Formula & Space group & Case & Theory & Remark & Result & measured \\
\hline
Co4HfZrSi4 & Cmmm & +3% biaxial strain in the (001) plane & GGA-PBEsol & - & DOS near E$_F$ (about ±0.2 eV) 0.549 states/eV per atom; strain energy per atom 29.24 meV atom⁻¹; average in-plane normal stress (+ tensile, − compressive) 11.51 GPa & - \\
VS$_2$ & - & atomically thin sheet, +0.75% uniaxial strain along a shortest lattice vector & GGA-PBE & - & E$_{vac}$ − E$_{CBM}$ 5.81 eV & - \\
Ag$_2$Ga$_3$ & P$\bar{3}$m1 & on the lattice of Ni2Ga3 & GGA-PBEsol & doubtful & DOS near E$_F$ (about ±0.2 eV) 0.309 states/eV per atom & - \\
Mg$_{14}$ZnIn & Amm2 & - & PET-OMat-S (machine-learned potential) & - & ΔE$_f$ -0.02 eV/atom & - \\
Sn$_2$S$_3$Se & - & atomically thin sheet, +6% uniaxial strain along a shortest lattice vector, other dimensions held & HSE & - & E$_{vac}$ − E$_{CBM}$ 5.34 eV & - \\
Ti$_2$N$_2$O & Imm2 & on the lattice of Ge2N2O & GGA-PBEsol & doubtful & avg. NN distance r$_{NN}$ 1.826 angstrom & - \\
Na$_3$Cl$_2$I & P$\bar{6}$m2 & - & GGA-PBE & doubtful: it includes the strain energy of another functional's geometry & ΔE$_f$ -1.59 eV/atom & - \\
CaMg9Co2 & P6/mmm & - & LDA+SOC & - & DOS near E$_F$ (about ±0.4 eV) 0.701 states/eV per atom & - \\
TiTaNbC$_3$ & P3m1 & - & GGA-PBEsol & - & average volume per atom 10.6 A^3/atom & - \\
Ga3Al3As5Sb & P3m1 & - & SevenNet-l3i5 (machine-learned potential) & - & lowest ω$_{opt}$(Γ) (< 0 if imaginary) 35.99 cm^-1 & - \\
TaNb$_5$P$_6$ & Imm2 & - & DFT-LDA & - & DOS near E$_F$ (about ±0.4 eV) 0.268 states/eV per atom & - \\
rocksalt PbTe & Fm$\bar{3}$m & +2.4% biaxial strain in the (111) plane, other dimensions held & HSE & - & theoretical band gap 0.96 eV & unstrained PbTe (Fm-3m): band gap 0.31 eV (direct) \\
GeSiO$_4$ & P$\bar{4}$2$_1$m & - & HSE06@PBE & - & theoretical E$_g$^dir 4.552 eV & - \\
vacancy-ordered double perovskite Rb$_2$SnBr$_6$ & - & +1% biaxial strain in the (110) plane & GLLB-SC & - & theoretical E$_g$^dir 2.869 eV & - \\
Ga$_3$AlAs$_4$ & Cm & +1.5% uniaxial strain along [001] & GFN1-xTB (tight binding) & - & average volume per atom 23.5 A^3/atom & - \\
Mg3B2O6 & Pnnm & -4.5% biaxial strain in the (010) plane & GGA-PBEsol & - & average electron effective mass 0.46 mₑ & - \\
Li$_4$MgCr$_3$O$_8$ & R$\bar{3}$m & - & r²SCAN & - & largest atomic spin magnetic moment 2.640 μ_B & - \\
Fe & Im-3m & spins alternating (110) planes & GGA-PBEsol & - & net magnetization 0.00 Bohr magnetons per atom & Fe (Im-3m): saturation moment per atom 2.217 μB \\
InAlPAs & Pmm2 & -1% uniaxial strain along [100] & PET-MAD-S 1.6 (machine-learned potential) & - & average volume per atom 24.1 A^3/atom & - \\
HfZr & P$\bar{6}$m2 & -3% biaxial strain in the (0001) plane & PET-OMat-S (machine-learned potential) & - & average volume per atom 22.0 A^3/atom & - \\
LaBiAl2O6 & R32 & +2% biaxial strain in the (0001) plane & GGA-PBEsol & - & strain energy per atom 11.25 meV atom⁻¹; average in-plane normal stress (+ tensile, − compressive) 8.131 GPa & - \\
MgCdGa$_4$O$_8$ & F$\bar{4}$3m & -2% uniaxial strain along [110] & GGA-PBEsol & - & average electron effective mass 0.24 mₑ & - \\
MgZn$_4$S$_5$ & R3m & - & GGA-PBE & - & hole conductivity effective mass (directional harmonic mean) 0.474 mₑ & - \\
Ga$_2$O$_3$ & P3$_1$21 & - & vdW-DF-C09 & doubtful & hole conductivity effective mass (directional harmonic mean) 2.576 mₑ & - \\
Zn$_5$S$_3$Se$_2$ & Cm & +2% uniaxial strain along [001] & DFT-LDA & - & hole conductivity effective mass (directional harmonic mean) 0.274 mₑ & - \\
Au$_2$BiInO$_4$ & P$\bar{3}$m1 & - & r²SCAN & - & mass density 9.825 g/cm3; avg. NN distance r$_{NN}$ 2.098 angstrom; lattice parameter along the a axis 3.495 angstrom; length of lattice vector c 12.49 angstrom; average distance from the In site to its 6 nearest neighbors 2.235 angstrom & - \\
zincblende SiGe & F$\bar{4}$3m & - & RPBE & - & G$_H$ 55.89 GPa; VRH Young's modulus 132.6 GPa; C$_{11}$ 126.5 GPa; C$_{44}$ 67.64 GPa & - \\
Ni$_5$Ge$_2$Al$_3$ & P4/mmm & - & r²SCAN & doubtful: it includes the strain energy of another functional's geometry & ΔE$_f$ -0.40 eV/atom & - \\
La$_2$Au$_4$ZnGe & R$\bar{3}$m & - & SevenNet-l3i5 (machine-learned potential) & - & ΔE$_f$ -0.62 eV/atom & - \\
HfWN$_2$ & P3m1 & - & r²SCAN & - & average volume per atom 13.1 A^3/atom & - \\
RbN$_2$ & I4/mmm & - & PET-OMat-S (machine-learned potential) & - & lowest ω$_{opt}$(Γ) (< 0 if imaginary) 139.2 cm^-1 & - \\
TaVC$_2$ & P4/mmm & - & AM05 & doubtful: it includes the strain energy of another functional's geometry & ΔE$_f$ -0.54 eV/atom & - \\